{"formula": "orthorhombic Al3Ru6TaZr2", "sg": "Cmmm, No. 65", "xc": "GGA-PBEsol", "incompressibility [GPa]": 220}
{"formula": "monoclinic ordered Mg0.25Zn0.25Hg0.5S", "sg": "Cm, No. 8", "xc": "GGA-PBEsol", "density ρ [g/cm^3]": 5.585, "average nearest-neighbor distance ⟨dNN⟩ [angstrom]": 2.409, "unit-cell parameter a [angstrom]": 13.31, "lattice parameter b [angstrom]": 4.016, "unit cell dimension c [angstrom]": 6.988, "lattice angle β of the conventional cell [°]": 99.86}
{"formula": "CaMnF6", "sg": "R-3", "case": "+1% biaxial strain in the (0001) plane", "measured": "unstrained CaMnF6 (LiSbF6 type, R-3): a = 5.21, c = 14.13 Å, density 3.07 g/cm³ (powder, X-ray density)", "xc": "HSE", "unit-cell parameter a [angstrom]": 5.609, "unit cell dimension c [angstrom]": 13.99, "density ρ [g/cm^3]": 2.731, "average nearest-neighbor distance ⟨dNN⟩ [angstrom]": 1.857, "minimum first-shell distance around F [angstrom]": 1.799, "longest center-to-vertex distance in the F coordination polyhedron [angstrom]": 1.799}
{"formula": "cubic ordered Hf0.5Ti0.5Mo", "sg": "Fm-3m, No. 225", "xc": "GGA-PBEsol", "remark": "without LO-TO splitting", "top zone-centre optical mode [cm-1]": 238}